When the gas-phase dissociative ionization e⁻ + Nb(NMe2)2 → Nb(NMe2) + NMe2⁺ + 2 e⁻ is calculated with ωB97M-V//ωB97X-D3(BJ) (remark: not checked against measurements; a ground state's spin is unsure; the ion is taken intact, though it has a lower isomer), the thermodynamic energy threshold E_thr at 0 K is 12.35 eV.
When LaAg3Al2 (space group P6/mmm) (r2SCAN structure) is calculated with DFT-PBEsol, the ballistic conductance per unit area across the (0001) plane is 0.562 ×10¹⁵ S/m², the ballistic conductance per unit area across the (10-10) plane is 0.447 ×10¹⁵ S/m², the ballistic conductance per unit area across the (11-20) plane is 0.459 ×10¹⁵ S/m² and the ballistic conductance per unit area across the (10-11) plane is 0.569 ×10¹⁵ S/m².
When the gas-phase reaction Mo(iPrCp)2H2 + NH3 → Mo(iPrCp)2H(NH2) + H2 is calculated with r²SCAN-D4//PBE0-D3(BJ) (remark: not checked against measurements; the barrier from the reactants' complex may be much higher), the one-step activation enthalpy at 298 K relative to the separated reactants is 239.0 kJ/mol.
When the aqueous cleavage of the Si-Si bond of Si(SiH3)F2-SiH3 (a cluster model of silicon) by HF with HCl (3 further explicit waters, etchant at 1 mol/L, its parts already together, associative path) is calculated with DLPNO-CCSD(T)/CBS//B3LYP-D4 plus ωB97M-V/SMD solvation (remark: this method missed its lab check), the G_rel of the reactant complex (RC) at 25 °C, with the infinitely separated reactants set to zero is 23.9 kJ/mol, the G_rel of the Si–F bond-forming, H-transfer transition state TS1 (25 °C, zero at separated reactants) is 48.1 kJ/mol, the G_rel of the intermediate (adduct, 25 °C, separated reactants as reference) is 42.4 kJ/mol, the G_TS2 − ΣG(isolated reactants) at 25 °C (cleavage of the Si–Si bond and transfer of H) is 112.8 kJ/mol and the Gibbs free energy of the product complex relative to the separated reactants at 25 °C is -102.8 kJ/mol.
When an In atom (neighbours O at 2.04, 2.11, 2.16 and 2.24 Å; H at 1.78 Å; nearest metal In at 3.09 Å; 1.78 Å from the defect) at interstitial H (charge -1; as H on metal; nearest metals In at 1.8 Å, Ga at 1.9 Å, Ga at 2.5 Å, Ga at 2.8 Å and In at 3.8 Å) in InGaZnO₄ quenched into the amorphous state at 3 K ps⁻¹ is calculated with LAK ΔSCF on r²SCAN geometries (remark: not checked against measurements; a learned potential made the glass; usually not the lowest form at this charge; includes a lasting rearrangement of the glass; without the cell's charged background, about 0.2 eV higher per unit of positive charge), the EB(In 3d) − ⟨EB(In 3d, defect-free film)⟩ is -0.14 eV.
When Cu(111) with adsorbed SiH₂OC(CH₃)(CHC(CH₃)(O)) is calculated with RPBE//rev-vdW-DF2 (remark: the same calculation in rev-vdW-DF2 missed its lab check), the formation energy with CH₄(g), H₂O(g), SiH₄(g) and H₂(g) as reference species is 6.66 eV.
We ran ωB97X-D3(BJ) on gaseous AsEt3 (name: triethylarsine) and found that its As partial atomic charge (Hirshfeld) is 0.15 e and its stockholder (Hirshfeld) charge on each ethyl ligand is -0.05 e.
When a Si dangling bond (backed by two O and one Si) with added H near the interface of SiO2 on Si(001) (model 2) (in the amorphous SiO₂, 0.9 Å away from interface 1) is calculated with HISS (remark: one site in one model; the defect moves or rebonds away from this site; a lower structure may be missing; the same calculation in HSE06 missed its lab check), the passivation reaction energy referenced to molecular H₂ (EF at Si mid-gap, negative = exothermic) is -0.29 eV.
When HCO on Ni/Si-terminated NiSi(111) is calculated with RPBE//rev-vdW-DF2 (remark: the same calculation in rev-vdW-DF2 missed its lab check), the ΔE_form with CH₄, H₂O and H₂ gases as the energy reference is 1.27 eV.
When the reaction PH3(g) → PH2* + H* (dissociative adsorption; PH2 goes to the Ga atom and H to the P atom) at two bonded surface atoms (bare Ga and bare P) on clean In₀.₅Ga₀.₅P(110) surface (periodic surface cell, 1.36 nm²) is calculated with transition-state theory on ωB97M-V//r²SCAN+rVV10 (remark: r2SCAN+rVV10 missed its lab check on barriers; one random arrangement of the alloy), the log10 of the rate in s⁻¹ per unoccupied site for gas-phase reactant at 1 Torr crossing the barrier at 400 °C is -3.3, the log10 of the rate in s⁻¹ per unoccupied site for gas-phase reactant at 1 Torr crossing the barrier at 550 °C is -2.2, the log10 of the rate in s⁻¹ per unoccupied site for gas-phase reactant at 1 Torr crossing the barrier at 700 °C is -1.3, the log10[k(400 °C)/s⁻¹], starting from the adsorbed state is 1.6, the log10[k(550 °C)/s⁻¹], starting from the adsorbed state is 3.6 and the log10[k(700 °C)/s⁻¹], starting from the adsorbed state is 4.9.
When an As dopant on a Ga site (As_Ga) in α-GaN (charge 0, atom: N with 1 As at 1.93 Å and 3 Ga at 1.96 to 2.00 Å, 1.9 Å from the defect) is calculated with DFT (r2SCAN), the ground-state Bader charge of N is -1.53 e and the Δq_Bader(N) relative to the pristine bulk is 0.08 e.
We ran B2GP-PLYP-D3(BJ)//ωB97X-D3(BJ) on gas-phase dissociative attachment (e + W(NH₂)₃ → NH₂ + W(NH₂)₂⁻) (remark: not checked against measurements) and found that its thermodynamic energy threshold E_thr at 0 K is 3.46 eV.
When Re grown pseudomorphically on Nb(110) is calculated with DFT-PBEsol (remark: the same calculation in r2SCAN+rVV10 missed its lab check on wetting), the ΔEf (ML 1) per atom vs. unstrained bulk metal, negative for wetting is 0.35 eV, the ΔEf (ML 2) per atom vs. unstrained bulk metal is 0.59 eV, the ΔEf (ML 3) per atom vs. unstrained bulk metal is 0.18 eV, the γ(1 ML/substrate) − γ(bare substrate), with μ_metal = E_bulk is 0.73 J m⁻², the first-layer binding energy per atom with respect to isolated gas-phase atoms (positive if bound) is 8.44 eV and the burial energy per atom of the first monolayer, below the substrate's top layer is -0.51 eV.
When the reaction O-[C4H12NSi]* + HfCl4 → O-HfCl3* + [C4H12NSi]Cl at a full inhibitor layer of bis(dimethylamino)dimethylsilane (bound by SiMe2(NMe2)2 + H* → SiC4H12N* + C2H7N; 1.8 per nm²), less one molecule per cell, on a-Al₂O₃ (7.2 OH/nm²) (simulation cell cross-section 1.11 nm²) is calculated with ωB97M-V//r²SCAN+rVV10 (remark: not checked against measurements; an unconfirmed saddle; one patch of a glass that a learned potential made; the slab has a lower form), the transition-state level, with the zero of energy at the separated reactants is -0.18 eV and the Ea from the adsorbed state is 2.72 eV.
We ran r²SCAN with semicore states on an O atom (bonded to 4 In at 2.10 to 2.27 Å) in amorphous In-Ga-Zn oxide (In:Ga:Zn = 4:1:1) (defect-free, quenched sample 2) (remark: such values missed their lab check; a learned potential made the glass) and found that its electric quadrupole coupling constant C_Q of the O-17 nucleus is 2.45 MHz.
When Zr on W's site in 2H-WS2 (space group P63/mmc) is calculated with DD-RSH-CAM, the zero-phonon line for electron capture in charge state -1 is 0.84 eV, the lattice reorganization energy λ (e⁻ capture, initial q = -1) is 0.03 eV, the peak photon energy emitted if electron capture by the -1 charge state is radiative is 0.80 eV and the free-to-bound emission linewidth at room temperature (electron capture in charge state -1) is 0.10 eV.